With PBEsol, we obtain for the Fe2CoNi (110) surface (Pmmm) (4.1 Å film) (remark: doubtful: it includes the strain energy of another functional's geometry) a surface energy of 2.68 J/m2.